Computed values

Compound, Space group, Method, Formation energy [eV per atom]
TaNb3C4, R-3m, DFT-r2SCAN, -0.71